{"formula": "ZnSnS2", "sg": "P3m1", "xc": "PET-MAD-S 1.6+D3(BJ) (machine-learned potential)", "atomic volume [Å^3/atom]": 24}